Calculated properties

Task: estimate the HSE06 on r²SCAN geometries result for the nearest metal to an H on metal at an O vacancy holding two H (charge 0) in amorphous InGaZnO4 generated with a cooling rate of 270 K/ps (remark: such values missed their lab check; a learned potential made the glass; some sites include a lasting rearrangement of the glass).
Answer: size of the quadrupole coupling C_Q of ⁶⁷Zn (mean over 5 sites where that is Zn) 20.2 MHz, size of the quadrupole coupling C_Q of ⁶⁷Zn (lowest of 5 sites where that is Zn) 14.0 MHz, size of the quadrupole coupling C_Q of ⁶⁷Zn (highest of 5 sites where that is Zn) 24.1 MHz, scatter (1σ) of the size of the quadrupole coupling C_Q of ⁶⁷Zn (over 5 sites where that is Zn) 3.9 MHz, size of the quadrupole coupling C_Q of ⁷¹Ga (mean over 8 sites where that is Ga) 22.2 MHz and size of the quadrupole coupling C_Q of ⁷¹Ga (lowest of 8 sites where that is Ga) 5.9 MHz

Task: estimate the LAK on r²SCAN geometries result for a metal with a share of the trapped electrons at an O vacancy holding one H (charge -1; with two electrons trapped on metals) in amorphous indium gallium zinc oxide with an atomic ratio of In:Ga:Zn = 5:1:6 (remark: such values missed their lab check; a learned potential made the glass; most sites may ionize in a larger cell; most sites are probably less stable than at charge +1).
Answer: size of the quadrupole coupling C_Q of ⁶⁷Zn (mean over 5 sites where that is Zn) 13.7 MHz, size of the quadrupole coupling C_Q of ⁶⁷Zn (lowest of 5 sites where that is Zn) 7.7 MHz, size of the quadrupole coupling C_Q of ⁶⁷Zn (highest of 5 sites where that is Zn) 19.6 MHz and scatter (1σ) of the size of the quadrupole coupling C_Q of ⁶⁷Zn (over 5 sites where that is Zn) 4.9 MHz

Task: estimate the HSE06 on r²SCAN geometries result for the nearest metal to an H on metal at an O vacancy holding two H (charge 0) in amorphous indium gallium zinc oxide with an atomic ratio of In:Ga:Zn = 1:1:4 (remark: such values missed their lab check; a learned potential made the glass; some sites include a lasting rearrangement of the glass).
Answer: size of the quadrupole coupling C_Q of ⁶⁷Zn (mean over 5 sites where that is Zn) 14.5 MHz, size of the quadrupole coupling C_Q of ⁶⁷Zn (lowest of 5 sites where that is Zn) 9.9 MHz, size of the quadrupole coupling C_Q of ⁶⁷Zn (highest of 5 sites where that is Zn) 20.4 MHz and scatter (1σ) of the size of the quadrupole coupling C_Q of ⁶⁷Zn (over 5 sites where that is Zn) 4.5 MHz